When interstitial oxygen in amorphous indium gallium zinc oxide (In:Ga:Zn = 2:1:3) is calculated with HSE06 (remark: a learned potential made the glass; not checked against measurements; it may sooner change its charge at some sites; a lower hop is often missed; the sites that gave a value needn't be typical), the standard deviation over sites of the lowest single-hop barrier (charge -2, the spare oxide ion moves on) is 0.48 eV.

When substitutional F on the O site in amorphous In-Ga-O (In:Ga = 1:2) (at an O site originally bonded to Ga at 1.82 Å, In at 2.10 Å, In at 2.21 Å) is calculated with DD-PBE0 (remark: a learned potential made the glass; not checked against measurements; one site in one model), the Fermi level, counted upwards from the conduction band minimum, at which the ion takes two electrons and parts into a neutral O vacancy and a distant ion (charge +1) is 0.00 eV.

When V_O near the interfaces of SiO2 on polar-terminated GaN (2.5 Å into the amorphous SiO2 from interface 1, the Ga face, (0001), of GaN against SiO2) is calculated with HSE06 (remark: one site in one model; a metastable level; this method missed its lab check), the transition level above valence band of GaN (+1/0) is 0.82 eV.

When tantalum incorporated on the titanium sublattice in rhombohedral barium metatitanate is calculated with r2SCAN with HSE06 band edges + a polaron self-interaction correction (remark: such peaks were too low in GaN; this method missed its lab check on levels), the emission peak if radiative (hole capture at charge 0) is 2.94 eV.

We ran HSE06 on the nitrogen–silicon complex (N_Ge–Si_Ge) in Ge (germanium) (in its lowest form at each charge) and found that its transition level above the valence band top at a hydrostatic volume change of -1.5% (+1/0) is 0.083 eV.

When inward diffusion of H at the stepped Rh(211) surface (the most weakly bound atom of an adsorbed layer of 15.5 H atoms/nm² (11 per cell), with the others left on the surface, from its most stable site up to 2.15 Å deep to that 2.15 to 4.3 Å deep, no tunneling) is calculated with RPBE + harmonic transition-state theory on rescaled rev-vdW-DF2 geometries and vibrations (remark: not checked against measurements), the log10 of the rate constant in s⁻¹ (200 °C) is 7.6, the log10 of the rate constant in s⁻¹ (300 °C) is 8.5 and the log10 of the rate constant in s⁻¹ (400 °C) is 9.2.

When the band of the wag of CH2 bonded to two C (mixed with the bend of CH bonded to two C and Ru; the higher in wavenumber of 2 such; one mode per cell) at the reacting site after the step Ru(chd)(CO)3 → Ru(chd)(CO)2* + CO (chd = 1,3-cyclohexadiene) on (0001) surface of β-Si3N4 bearing 6.0 NH2 and 6.0 NH per square nanometer (1.5 nm² cell) is calculated with PBEsol (remark: such values missed their lab check in r2SCAN+rVV10; the product may have lower forms), the harmonic wavenumber is 1271 cm-1.

We ran LDA on Ca- and Mo-codoped o-ZrO2 (Pca2₁), Ca at 6.25% and Mo at 6.25% of the cation sublattice (stress-free, one quasi-random Zr28Ca2Mo2O64 cell) (remark: not checked against measurements) and found that its calculated band gap (counting any defect levels) is 1.95 eV.

We ran DD-PBE0 on HSE06 geometries on the yttrium–hydrogen complex (Y_Hf–H_i) in monoclinic hafnium(IV) oxide (charge -1, spin 1/2, about C1 symmetry, nucleus: Hf with 7 O at 2.04 to 2.26 Å, 5.64 Å from the atom with the most spin) (remark: hardly checked against measurements for such a metal; this charge is never the stable one; the orbital term is left out, and may be large; the isotropic part lacks core polarization) and found that its isotropic ¹⁷⁷Hf hyperfine coupling a is 16.5 MHz and its axial ¹⁷⁷Hf hyperfine coupling b (A∥ = a + 2b) is -0.41 MHz.

When N on O's site next to S on O's site in wurtzite ZnO in P63mc (charge 0, spin 1/2, about Cs symmetry) is calculated with PBEsol on HSE06 geometries, the net spin on all the N atoms is 0.49 electrons, the net spin on all the O atoms is 0.20 electrons, the net spin on all the S atoms is 0.13 electrons and the net spin on all the Zn atoms is 0.18 electrons.

When the reaction Si-O + NH3 → Si-NH2 + H-O of one molecule with one Si-O bond in amorphous ZrSiO4 (at one 1.64 Å bond picked for a low transition state, with the attacked Si bonded to 4 O, and the leaving O to 1 Si and 2 Zr at angles of 100° and 137° to the bond) is calculated with transition-state theory on r2SCAN+rVV10 (remark: not checked against measurements; a learned potential made the glass; other bonds change too; the search is unsure in glasses with a metal; no tunnelling or back reaction), the log10 of the rate per bond in s⁻¹ (in equilibrium with the gas at 1 bar, 400 °C) is 3.2 and the log10 of the rate per bond in s⁻¹ (in equilibrium with the gas at 1 bar, 900 °C) is 4.0.

We ran binary-encounter-Bethe (BEB) theory on G0W0 levels//ωB97X-D3(BJ) on gaseous ZnCl(OMe) (name: chloro(methoxo)zinc) (remark: not checked against measurements) and found that its total electron-impact ionization cross section at 100 eV is 10.8 Å², its total electron-impact ionization cross section at 200 eV is 9.13 Å², its total electron-impact ionization cross section at 500 eV is 5.80 Å² and its total electron-impact ionization cross section at 1000 eV is 3.67 Å².

When a single CuInP2S6-type layer of CuAlP2S6 (in a form with the mobile ion in the middle plane, moved towards the other metal, on the polar form's lattice) is calculated with r2SCAN (remark: not checked against measurements), the energy relative to the polar form is 213.93 meV per 10-atom cell.

We ran r2SCAN on o-ZrO2 (Pca2_1) anion-codoped with N (1.56% of the anion sites) and H (1.56% of the anion sites) (stress-free, Zr32O62NH cell, single domain, axis 1 the long one and 3 along the polarization as counted from fluorite) (remark: not checked against measurements) and found that its elastic constant C44 is 84 GPa, its elastic constant C55 is 83 GPa and its elastic constant C66 is 118 GPa.

We ran PBEsol on HSE06 geometries on the aluminum–fluorine complex (Al_Sn–F_O) in rutile tin(IV) oxide in P42/mnm (charge +1, spin 1/2, about Cs symmetry, nucleus: Sn with 6 O at 2.05 to 2.11 Å, 4.62 Å from the atom with the most spin, mean of 2 alike) and found that its net spin on the atom (in its Voronoi cell) is -0.001 electrons.

We ran r2SCAN on cleavage fracture on (110) planes in CeO2 (ceric oxide) in Fm-3m (fluorite-type structure, cut between atomic planes 1.92 Å apart, with Ce and O outermost on both sides) (remark: on a k-mesh that may miss the band edges) and found that its calculated band gap (at a rigid opening of 1.05 Å) is 1.61 eV, its calculated band gap (at a rigid opening of 1.4 Å) is 1.54 eV, its calculated band gap (at a rigid opening of 1.9 Å) is 1.49 eV, its calculated band gap (at a rigid opening of 2.6 Å) is 1.47 eV and its calculated band gap (at a rigid opening of 3.6 Å) is 1.46 eV.